First-principles data

Task: estimate the r²SCAN result for ordered Cd$_{0.4}$Zn$_{0.6}$O (space group Cmc2$_{1}$).
Answer: formation enthalpy -1.46 eV per atom

Q: What does r²SCAN give for Th$_{2}$FeC$_{2}$ (space group I4/mmm)?
A: The cell volume per atom is 18.0 Å3/atom.

Q: What does r²SCAN give for CoZn$_{2}$In (space group Cmcm)?
A: The cell volume per atom is 16.0 Å3/atom.

Q: What does r²SCAN give for Hf$_{2}$GaSb$_{3}$ (space group P-4m2)?
A: The mass per unit volume is 9.91 g/cm3, the decomposition energy (negative if stable) is -18 meV per atom, the cohesive energy per atom is 4.38 eV per atom and the total DOS at the Fermi energy is 0.34 per eV per atom.